We ran DFT (LDA) on a Ti_Sn^{0} center (site 2 of 3) in TiSn3S2Se6 [P3m1] (36-atom cell) and found that its net spin moment of the cell is 0.000 μB and its largest spin moment on one atom is 0.000 μB.
When ZrTiTe3 (100) [P2_1/m] (13.5 Å film) is calculated with PET-OMAD-S (machine-learned potential), the surface energy is 0.71 J/m2.
When the (110) surface of Rb2Pt3S4 [Fmmm] (8.3 Å film) is calculated with DFT-HSE06 (remark: doubtful: it includes the strain energy of another functional's geometry), the surface energy is 1.00 J/m2.
When SrMg5In2 (010) [Immm] (13.0 Å film) is calculated with DFT-r2SCAN, the mean distance to the nearest neighbour is 2.985 Å, the distance between the film's outermost nuclei is 11.43 Å and the shortest distance between two atoms is 2.860 Å.
When a neutral Se vacancy (site 7 of 8) in Nb2WMoSe8 [P3m1] (36-atom cell) is calculated with rVV10, the density of states within about 0.4 eV of the Fermi level is 0.398 states/eV per atom.
We ran DFT-PBEsol on Ru2Ir2CuAl3 [R-3m] and found that its formation energy is -0.53 eV/atom.
We ran DFT (LDA) on the (110) surface of Ti2MoAu [Fm-3m] (11.1 Å film) (remark: doubtful: it includes the strain energy of another functional's geometry) and found that its surface energy is 2.26 J/m2.
When a sheet of Bi2Sb3GaTe9 [Cm] (1 layer) is calculated with r²SCAN+D3(BJ), the cleavage energy is 0.32 J/m2.
When a V_Al^{0} center (4-fold site) in Hf2TiRh2NiAl3 [Amm2] (27-atom cell, from the pure elements) is calculated with mBEEF (remark: doubtful: it includes the strain energy of another functional's geometry), the formation energy is 3.15 eV.
We ran SOGGA on NiMoAlB2 [C2/m] (remark: doubtful: the cell and its end members may not have kept one structure) and found that its energy of mixing from Ni2AlB2 and Mo2AlB2 in the Cmmm structure is 165.0 meV/atom.
When Ge substituting for Bi in Bi2SSe2 [C2/m] (1 in 14) is calculated with GW (G0W0 from r²SCAN), the calculated gap between filled and empty levels is 0.258 eV.
When Ga4AlPSb4 [R3m] is calculated with DFT-PBEsol (remark: without LO-TO splitting), the highest zone-center phonon is 415 cm-1.